First-principles data

HSE06 hybrid DFT gives K3Ba3IrO8 [R-3m] a computed band gap of 0.00 eV.